First-principles data

With r²SCAN+rVV10 with HSE06 band edges, we obtain for a Pt(100)/Ca₃Ti₂O₇(100) Schottky contact (remark: this method failed a lab check: a barrier's change between two metals on one substrate) an electron injection barrier of 0.830 eV and a hole injection barrier of 3.20 eV.
With r²SCAN+rVV10 with HSE06 band edges, we obtain for monolayer InSe on Pd(100) (remark: this method failed a lab check: a barrier's change between two contacts, against spectra) an electron injection barrier of 0.627 eV and a hole injection barrier of 1.78 eV.